Simulation summary

compound	system	method	remark	result
amorphous HfO2 sandwiched between Ti3AlC(001) electrodes	Al atom (bonded to 1 O at 1.85 Å and 6 Ti at 2.73 to 2.85 Å; bonded to the added O; 0.3 Å into the electrode from the electrode's outer plane) at interstitial O (1.2 Å outside the electrode's outer plane) in a stack	LAK ΔSCF on r2SCAN geometries	atoms' shifts narrowly missed their lab check; one small model of the interface; includes a wider rearrangement of the stack; the stack's own moments are left out	Al 2p CEBE (zero at E_F, scale calibrated to one measured line) 72.22 eV
o-phase Hf0.5Zr0.5O2(100) on an amorphous SiO2 layer	added Al atom (bonded to 4 O at 1.74 to 1.84 Å; 1.2 Å into the orthorhombic Hf0.5Zr0.5O2 from the interface) at an O vacancy with 2 Al in place of Hf and Zr beside it (charge -2; 1.0 Å into the orthorhombic Hf0.5Zr0.5O2 from the interface) in a stack	r2SCAN ΔSCF on HSE06 geometries	atoms' shifts narrowly missed their lab check; one small model of the interface; the alloy is an ordered stand-in	core-level Al 2p binding energy (from the valence band maximum of orthorhombic Hf0.5Zr0.5O2, calibrated to one measured line) 71.65 eV